compound, space group, case, functional, remark, result
VSn, I4/mmm, -, HISS, -, atomic volume 18.5 Å3/atom
TaNiIr2, "I-4m2, #119", -, rev-vdW-DF2, -, DOS within ~0.2 eV of EF 1.230 states/eV per atom; Fermi-surface average of vF 1.975 10⁵ m/s
NbPd2Cu, "P4/mmm, #123", -, HSE06, -, total magnetic moment per atom 0.53 μB/atom
ZrCuAg2, "I-4m2, #119", constrained to the ZrAuAg2 lattice, HSE06, -, theoretical energy band gap 0.00 eV
CrWMo2Pt8, "I4/mmm, #139", -, BLYP, doubtful: it includes the strain energy of another functional's geometry, formation energy -0.25 eV/atom
ordered TaAl1.5In0.5, "Fmmm, #69", -, HSE06, -, bulk elastic modulus 102 GPa
ScWO4, Cmmm, on the lattice of DyWO4, HSE06, "doubtful: the cells may be in different spin or electronic states, so their differences needn't come from the stated change", theoretical energy band gap 0.00 eV
Cs2Na2HgAs2, "R-3m, #166", -, LDA, -, atomic volume 33.8 Å3/atom
MgIn2GeN4, "I-42m, #121", ε_biax = -1% in the (100) plane, HSE06, -, theoretical energy band gap 2.00 eV
TaNb2Au6Pb3, "Cmmm, #65", -, PBEsol, -, lowest optical phonon frequency at Γ (imaginary shown as negative) 20.06 1/cm
ordered AlAs0.2Sb0.8, "Cm, #8", -, PBEsol, without LO-TO splitting, top zone-centre optical mode 335 1/cm
InSH, "P-6m2, #187", -, r²SCAN, -, atomic volume 14.5 Å3/atom
Mo6PtRh, "Pm-3, #200", -, HSE06, -, atomic volume 15.1 Å3/atom
iron thiogallate (FeGa2S4), "C2/m, #12", -, rVV10, -, formation energy -0.68 eV/atom
NiZnAl, P42/mmc, -, PBEsol, -, formation energy -0.33 eV/atom
ordered Al0.25In0.75N, "P-43m, #215", constrained to the ScIn3N4 lattice, HISS, without LO-TO splitting, top zone-centre optical mode 608 1/cm
ordered Cd0.5Hg0.25Zn0.25S, "P-4m2, #115", -, PBEsol, -, calculated density 5.472 g/cm^3; mean nearest-neighbor separation 2.458 Å; cell parameter a 4.032 Å; unit-cell parameter c 11.55 Å; average of the 4 shortest interatomic distances from the S site 2.482 Å
Ni2Ga2Ge, C2/m, -, PBEsol, -, theoretical energy band gap 0.00 eV
Y2N, "R-3m, #166", -, PBEsol, -, atomic volume 20.4 Å3/atom
CoNiB2, Amm2, at 12 GPa, PBEsol, -, electron-phonon interaction constant lambda 0.334; mean free path of electrons at 300 K 6.689 nm
BaZn2Sn, "R-3m, #166", -, PBEsol, -, DOS within ~0.2 eV of EF 0.646 states/eV per atom; Fermi-surface average of vF 4.828 10⁵ m/s; G_VRH 15.70 GPa; Young's modulus E in the Hill approximation 41.47 GPa; elastic stiffness coefficient c11 72.22 GPa; elastic stiffness coefficient c12 32.08 GPa
ordered Na0.5Li0.5SnCl3, "R3, #146", -, MS0, -, me* 1.15 m₀
SnCuP, "P-62m, #189", -, PBEsol, -, lowest optical phonon frequency at Γ (imaginary shown as negative) -106.2 1/cm
CrSn2, I4/mmm, -, LDA, without LO-TO splitting, top zone-centre optical mode 220 1/cm